DFT results

[r2SCAN+D4] La5Ag4Al in P4/mmm, Si_Al defect, 1 out of 4: density of electronic states g(E) within roughly 0.4 eV on either side of the Fermi level = 0.892 states/eV per atom
[r²SCAN] Au4Ag2LiCd2 in Cm: density ρ = 12.96 g/cm³, ⟨dNN⟩ = 2.825 Å, a-axis length = 12.58 Å, b lattice parameter = 4.083 Å, c = 6.521 Å, lattice angle β of the conventional cell = 109.0 deg
[vdW-DF3-opt1] Ge2SbS3 in P21/m, 2D slab, 2 layers thick: density of electronic states g(E) within roughly 0.2 eV on either side of the Fermi level = 0.167 states/eV per atom
[HISS] PdCu4Sb in F-43m, Pd_Sb[0] defect, 24-atom supercell: density of electronic states g(E) within roughly 0.4 eV on either side of the Fermi level = 0.286 states/eV per atom
[r2SCAN+rVV10] CuHg2GaSe4 in I-42m, Va_Cu[0] defect, 32-atom cell, chemical potentials of the pure elements: formation energy E_f = 0.64 eV
[GGA-PBEsol] Pb2CN2Br2 in C2/m: direction-averaged optical dielectric constant = 5.938, directionally averaged long-wavelength refractive index = 2.437
[r²SCAN] PtCoCu2Al4 in I4/mmm: density of electronic states g(E) within roughly 0.4 eV on either side of the Fermi level = 0.379 states/eV per atom, mixing energy relative to PtCu3Al4 and PtCo3Al4 in the Im-3m structure = 12.82 meV atom⁻¹
[r²SCAN] B2 VRu, Sn_V defect, 1 out of 16 (remark: doubtful): density of electronic states g(E) within roughly 0.4 eV on either side of the Fermi level = 1.408 states/eV per atom